| Compound | Space group | Case | Functional | Remark | Work function Φ [eV] | lab value |
|---|---|---|---|---|---|---|
| B2 AlRu | - | (110)-oriented surface, film thickness 8.5 Å | PBE | - | 4.69 | - |
| PdNiInSb | Pmn21 | (100) surface, 3.6 Å film | r2SCAN | - | 4.36 | - |
| titanium molybdenum nitride TiMoN2 | P-6m2 | (11-20)-oriented surface, film thickness 4.3 Å | PBE | - | 3.85 | - |
| CsCl-type LuAu | - | (110)-oriented surface, film thickness 5.0 Å | PBE | - | 3.49 | - |
| niobium arsenide NbAs | I41md | (110)-oriented surface, film thickness 6.1 Å | PBEsol | - | 3.90 | - |
| HfPtSeSTe2 | - | 2D form | rSCAN | doubtful | 4.49 | - |
| hafnium tungsten telluride HfWTe8 | P422 | (100)-oriented surface, film thickness 19.8 Å | PBE | - | 4.83 | - |
| RuAl2Co intermetallic | Fm-3m | (110)-oriented surface, film thickness 6.2 Å | PBE | - | 4.90 | - |
| AlW2 intermetallic | Fmmm | (001)-oriented surface, film thickness 6.5 Å | PBE | - | 5.61 | - |
| Mo | - | thin film exposing the (110) face, ≈9-Å-thick layer | PW91 | - | 4.82 | - |
| LiMg2Pt | Fm-3m | (110) surface, 6.8 Å film | PBE | - | 3.84 | - |
| Th2Al | - | (101) film, about 11 Å thick, with La for the outermost Th | optB86b-vdW | - | 3.08 | - |
| Cu3Zn intermetallic | R-3m | (11-20)-oriented surface, film thickness 7.6 Å | PBE | - | 4.26 | - |
| nickel silicide NiSi | Pmmn | (010)-oriented surface, film thickness 9.8 Å | PBEsol | - | 4.97 | NiSi (Pnma): work function 4.84 eV |
| copper tin oxide CuSnO2 | P4mm | 2D form, 1L nanosheet | PBE+D3(BJ) | - | 5.06 | - |
| 1T-Nb2CS2 | - | 2D form, 1L nanosheet | LDA | - | 5.78 | - |